Simulation summary

At the DFT (r2SCAN) level, MnCo$_{3}$B$_{4}$ (#6) shows a bulk elastic modulus of 269 GPa.